formula	symmetry	case	method	remark	defect formation enthalpy ΔHf [eV]
chromium disulfide (CrS₂)	R3m	neutral chromium-site vacancy (V_Cr), 48-atom host supercell, S-rich regime	LDA	doubtful: it includes the strain energy of another functional's geometry	3.78